Calculations on SrPdF6 [R-3m] with r2SCAN yield a static dielectric constant ε0 of 9.4.
With PBEsol, we obtain for rhombohedral La2CrNiO6 [R-3, no. 148] a density of 7.095 g/cm³, an average distance from each atom to its closest neighbor of 2.015 Å, a unit cell dimension a of 5.487 Å, a c of 13.05 Å and an average distance from the Cr site to its 6 nearest neighbors of 1.908 Å.
Calculations on orthorhombic ordered PbSe0.6Te0.4 [Immm, no. 71] (at 2 GPa) with PBEsol (remark: without LO-TO splitting) yield a highest phonon wavenumber at q = 0 (without LO–TO splitting) of 144 cm^-1.
Calculations on trigonal Sb2GaN2As [P3m1, no. 156] with HSEsol yield a lowest ω_opt(Γ) (< 0 if imaginary) of 75.10 cm^-1.
With revTPSS, we obtain for trigonal In4Al2PAs5 [P3m1, no. 156] a formation energy per atom of -0.23 eV atom⁻¹.
Calculations on hexagonal K4Na2AsBi [P-6m2, no. 187] with HSE06 yield a mean atomic volume of 36.2 Å^3/atom.
Calculations on In2AlP2As [I-4m2] with PBEsol (remark: without LO-TO splitting) yield a highest phonon wavenumber at q = 0 (without LO–TO splitting) of 395 cm^-1.
Calculations on BaSr3Zn2 [P4mm] with PBEsol+SOC yield an electronic density of states near the Fermi level (within about 0.2 eV) of 0.819 states/eV per atom.
Calculations on orthorhombic WRu2Cu [Ama2, no. 40] with r2SCAN yield a mean atomic volume of 13.6 Å^3/atom.
With PBEsol, we obtain for tetragonal MnZn3Se4 [P-42m, no. 111] (remark: doubtful) a hole effective mass mh* harmonically averaged over directions of 0.434 mₑ.
With HSE06, we obtain for Hf2SnZrSe8 [P3m1] a me* of 0.47 mₑ.
With HSE06, we obtain for In4Se5S [Pm] (remark: without LO-TO splitting) a highest phonon wavenumber at q = 0 (without LO–TO splitting) of 332 cm^-1.
Calculations on TiS [P-6m2] with HSE06 yield an electronic density of states near the Fermi level (within about 0.4 eV) of 0.131 states/eV per atom.
Calculations on CsNa2BN2 [I4/mmm] with rev-vdW-DF2 yield an incompressibility of 43 GPa.
Calculations on orthorhombic ordered In0.75Al0.25P0.75As0.25 [Amm2, no. 38] (+1.2% biaxial strain in the (010) plane) with r2SCAN+D3(BJ)-ATM (remark: doubtful) yield a one-third of the trace of the high-frequency dielectric tensor of 9.400 and a long-wavelength index of refraction (isotropic average) of 3.066.
With revTPSS, we obtain for tetragonal MgZr2Sn [P4/mmm, no. 123] a mean atomic volume of 21.3 Å^3/atom.